DFT results

[RPBE on r2SCAN geometries] Ni2Al3 in P-3m1, trigonal, vacancy-assisted iron migration, substitutional on the Ni site, paired with V_Ni: local magnetic moment on Fe in the most stable configuration = 0.58 μ_B